crystal & space group & case & functional & DOS near EF (about ±0.2 eV) [states/eV per atom] & average vF [10⁵ m/s] & isotropic shear modulus μ (Hill approximation) [GPa] & polycrystalline Young's modulus (Hill) [GPa] & elastic stiffness coefficient c11 [GPa] & elastic stiffness coefficient c12 [GPa] \\
\hline
Ti2BiAs & #166 & at the lattice parameters of Zr2BiAs & r²SCAN & 0.777 & 2.409 & 27.34 & 68.84 & 84.89 & 38.20 \\